r2SCAN predicts that an interstitial H atom in NiCa [R-3m] has a change of the cell's net moment with one H atom added of -0.27 μB.
r2SCAN predicts that an interstitial H atom in LT-PtTiGe has a change of the cell's net moment with one H atom added of 0.00 μB.
r2SCAN+rVV10 gives an interstitial H atom in chalcopyrite AlAgTe<sub>2</sub> a change of the cell's net moment with one H atom added of 0.00 μB.
r2SCAN gives interstitial H in γ-Nb4N3 [I4/mmm] a change of the cell's net moment with one H atom added of 0.00 μB.
r2SCAN predicts that interstitial H in ScCo2P2 [I4/mmm] has a change of the cell's net moment with one H atom added of 0.06 μB.
r2SCAN gives an interstitial H atom in Be<sub>3</sub>Co<sub>2</sub> [R-3m] a change of the cell's net moment with one H atom added of 0.69 μB.
r2SCAN predicts that an interstitial H atom in Rh<sub>2</sub>LaP<sub>2</sub> [P4/nmm] has a change of the cell's net moment with one H atom added of 1.19 μB.
r2SCAN predicts that an interstitial H atom in PtNi<sub>2</sub>CoSi<sub>8</sub> [P4/mmm] has a change of the cell's net moment with one H atom added of 0.00 μB.
r2SCAN predicts that an interstitial H atom in Pd<sub>7</sub>Ba<sub>3</sub>B<sub>2</sub> [R-3m] has a change of the cell's net moment with one H atom added of 0.00 μB.
r2SCAN predicts that an interstitial H atom in MoTi<sub>2</sub>B<sub>4</sub>C [R3m] has a change of the cell's net moment with one H atom added of 0.00 μB.
r2SCAN predicts that interstitial H in K4Ba4Pt15 [R3m] has a change of the cell's net moment with one H atom added of 0.00 μB.
r2SCAN gives an interstitial H atom in Al<sub>3</sub>Co<sub>5</sub> [P4/mmm] a change of the cell's net moment with one H atom added of -1.13 μB and a net moment lost on adding one H atom of 1.13 μB.
r2SCAN gives an interstitial H atom in Ni<sub>4</sub>GeAs<sub>3</sub> [P6<sub>3</sub>/mmc] a change of the cell's net moment with one H atom added of 0.00 μB.
r2SCAN+rVV10 gives an interstitial H atom in Sc<sub>4</sub>As<sub>3</sub>Te [Pm-3m] a change of the cell's net moment with one H atom added of 0.00 μB.
r2SCAN+rVV10 predicts that an interstitial H atom in YTbSb<sub>2</sub> [R-3m] (remark: 4f moments left out) has a change of the cell's net moment with one H atom added of 0.00 μB.
r2SCAN predicts that an interstitial H atom in Mg<sub>3</sub>BN<sub>3</sub> [P4/mmm] has a change of the cell's net moment with one H atom added of 1 μB.
r2SCAN predicts that an interstitial H atom in RhNi<sub>4</sub> [I4/m] has a change of the cell's net moment with one H atom added of -0.59 μB and a net moment lost on adding one H atom of 0.59 μB.
SCAN predicts that an interstitial H atom in Os<sub>2</sub>ThSiC [Cmcm] has a change of the cell's net moment with one H atom added of 0.00 μB.
r2SCAN predicts that an interstitial H atom in Mg<sub>23</sub>Y<sub>6</sub> [Fm-3m] has a change of the cell's net moment with one H atom added of 0.00 μB.
revTPSS predicts that interstitial H in Au3GaAl8 [Pm-3m] has a change of the cell's net moment with one H atom added of 0.00 μB.
r2SCAN predicts that an interstitial H atom in IrZrAs [Pnma] has a change of the cell's net moment with one H atom added of 0.00 μB.
revTPSS predicts that an interstitial H atom in Ga<sub>2</sub>ZnIr<sub>3</sub> [P-3m1] has a change of the cell's net moment with one H atom added of 0.00 μB.
r2SCAN predicts that an interstitial H atom in HfGe<sub>2</sub> [Cmcm] has a change of the cell's net moment with one H atom added of 0.00 μB.
r2SCAN gives an interstitial H atom in BeCo<sub>2</sub>Si [Fm-3m] a change of the cell's net moment with one H atom added of 0.10 μB.